Computed values

SiF<sub>3</sub>-Ge(SiH<sub>3</sub>)<sub>3</sub> + H<sub>2</sub>O<sub>2</sub> reaction in water (Si–Ge bond oxidation, cluster model of SiGe), 3 extra explicit H2O, [etchant] = 1 M, multistep oxidation pathway
functional: ωB97M-V/SMD//B3LYP-D4
remark: this method missed its lab check
ΔG of the reactant complex vs. separated reactants (25 °C): 28.3 kJ mol⁻¹
free energy of TS1 (Si–O formation with H transfer) relative to the isolated reactants at 25 °C: 30.4 kJ mol⁻¹
ΔG(separated reactants → intermediate adduct) at 25 °C: 26.5 kJ mol⁻¹
G(TS2) − G(separated reactants) at 25 °C (TS2: Ge–O formation, Si–Ge and O–O cleavage, H transfer): 56.6 kJ mol⁻¹
product-complex free energy at 25 °C, referenced to the free reactants: -425.7 kJ mol⁻¹

the aqueous cleavage of the Si-O bond of Si(OH)3-OSi(OH)2F (a cluster model of SiO2) by OH⁻, 3 further explicit waters, etchant at 1 mol/L, associative path
functional: ωB97M-V/SMD//B3LYP-D4
remark: this method missed its lab check
ΔG of the reactant complex vs. separated reactants (25 °C): -43.5 kJ mol⁻¹
Gibbs activation energy ΔG‡ of TS1 measured from the separate reactants (2 H transfers with formation of the Si-O bond, 25 °C): 24.6 kJ mol⁻¹
ΔG(separated reactants → intermediate adduct) at 25 °C: -9.2 kJ mol⁻¹
ΔG(isolated reactants → transition state 2) for cleavage of the Si–O bond at 25 °C: 8.1 kJ mol⁻¹
product-complex free energy at 25 °C, referenced to the free reactants: -25.7 kJ mol⁻¹